Computed values

HSE06 on r2SCAN geometries gives an In atom (bonded to 5 O; 2.76 Å from the defect) at interstitial H (charge +1; as a hydroxyl; nearest metals In at 2.6 Å, In at 2.6 Å, Zn at 2.8 Å, In at 2.8 Å and Zn at 3.0 Å) in low-density amorphous InGaZnO4 (4.75 g/cm³) (remark: such values missed their lab check, which had only other elements; a learned potential made the glass) a ¹¹⁵In NMR quadrupolar coupling parameter C_Q of -149 MHz.